First-principles data

Compound	Space group	Case	Theory	Remark	Result
BaPbH4	P-6m2	on the lattice of SrPbH4	DFT (LDA)	-	density of states N(E) averaged over approximately E_F ± 0.2 eV 0.052 states/eV per atom
HfSiP2I2	Pm	at 0.5 GPa	DFT (LDA)	-	density of states N(E) averaged over approximately E_F ± 0.2 eV 0.131 states/eV per atom
α-Ti	P63/mmc	-	DFT (LDA)	-	density of states N(E) averaged over approximately E_F ± 0.2 eV 1.068 states/eV per atom; Fermi velocity averaged over the Fermi surface 2.727 10⁵ m/s
TaReS2Se2	P3m1	-	PBE+D3(BJ)	-	density of states N(E) averaged over approximately E_F ± 0.2 eV 0.759 states/eV per atom
ordered Ta0.5Nb0.5	P4/nmm	-1% (001) biaxial strain	DFT-PBE	-	density of states N(E) averaged over approximately E_F ± 0.2 eV 1.460 states/eV per atom; ΔE vs. the undeformed cell 2.520 meV/atom; mean in-plane stress σ_∥ (positive = tensile) -2.190 GPa
YPbPSe	P4/mmm	on the lattice of YPbPS	DFT-PBE	doubtful	density of states N(E) averaged over approximately E_F ± 0.2 eV 0.051 states/eV per atom
BaGa2	P4/nmm	-	DFT-r2SCAN	-	density of states N(E) averaged over approximately E_F ± 0.2 eV 0.286 states/eV per atom; Voigt–Reuss–Hill shear modulus 19.60 GPa; Young's modulus (Voigt–Reuss–Hill average) 47.73 GPa; single-crystal elastic constant C11 62.03 GPa; single-crystal elastic constant C12 14.19 GPa; single-crystal elastic constant C13 19.52 GPa
Fe5Pt2Ni3	P4/mmm	-1% (001) biaxial strain	WC	-	density of states N(E) averaged over approximately E_F ± 0.2 eV 0.685 states/eV per atom; spin polarization near E_F -40.43 %; largest single-site spin moment (m_max) 2.695 μ_B